DFT results

monoclinic BaHBrCl (Pm), under biaxial strain of -0.5% in the (001) plane by r²SCAN+D4 → static dielectric constant ε_0 8
tetragonal AgAlS2 (silver aluminium sulfide) (P-4m2), 0.5 GPa by PBEsol → static dielectric constant ε_0 8
triclinic AgAlSnTeS3 (P1) by PBEsol (remark: doubtful) → static dielectric constant ε_0 12
NaInAs2O7 (C2) by PBEsol → static dielectric constant ε_0 11
monoclinic Mg2Si2PSbAs2 (C2) by PBEsol (remark: doubtful) → static dielectric constant ε_0 13
tetragonal K2BaTa2O7 (I4/mmm), using the K2SrTa2O7 cell parameters by r2SCAN → static dielectric constant ε_0 30
cubic Ca2AlNbO6 (Fm-3m) by r²SCAN+D3(BJ)-ATM → static dielectric constant ε_0 110 [measured: CaAl0.5Nb0.5O3 (alloy, perovskite): static permittivity = 23]
orthorhombic Ge2N2O (Cmc21), under biaxial strain of +1.6% in the (001) plane by r2SCAN → static dielectric constant ε_0 7
cubic MgZrIrAl (F-43m) by LDA → static dielectric constant ε_0 37
monoclinic MgY4Se7 (Cm) by PBEsol (remark: doubtful) → static dielectric constant ε_0 20
AlGa2P2Sb (Cm), -1% biaxial strain in the (100) plane by r2SCAN (remark: doubtful) → static dielectric constant ε_0 12
orthorhombic Mg3V2O8 (magnesium orthovanadate) (Cmce), under biaxial strain of +0.5% in the (100) plane by PBEsol → static dielectric constant ε_0 9 [measured: unstrained Mg3V2O8 (orthorhombic, Cmce): static permittivity = 9.1 (ceramic, at microwave frequency)]
monoclinic GaAlP2 (C2/m), 0.5 GPa by r2SCAN (remark: doubtful) → static dielectric constant ε_0 11
tetragonal AgAl3As2Te2 (P-4m2), under biaxial strain of -1.6% in the (100) plane by r2SCAN (remark: doubtful) → static dielectric constant ε_0 10
orthorhombic CsRb2MgBr5 (Immm), under biaxial strain of -0.75% in the (100) plane by r2SCAN → static dielectric constant ε_0 6
tetragonal Sr2AlO3H (I4mm), under biaxial strain of -1.5% in the (110) plane by r2SCAN → static dielectric constant ε_0 11
TlMgZnBO3Br2 (R3) by r2SCAN → static dielectric constant ε_0 7
orthorhombic InSbS3 (Pnma) by r2SCAN → static dielectric constant ε_0 24
monoclinic MgZnHgO3 (P2/m), under uniaxial strain of +1% in the [001] direction by r2SCAN → static dielectric constant ε_0 14
monoclinic Na2Sc2SeTe3 (C2) by PBEsol → static dielectric constant ε_0 11
RbCsMgCl4 (I4mm) by PBEsol → static dielectric constant ε_0 8
rhombohedral Sc2Bi3Sb3S12 (R3) by PBEsol → static dielectric constant ε_0 34
monoclinic MgZnSn2Se3Te (Cm) by r2SCAN (remark: doubtful) → static dielectric constant ε_0 39
Rb4AuBr2Cl (P2/m) by r2SCAN → static dielectric constant ε_0 5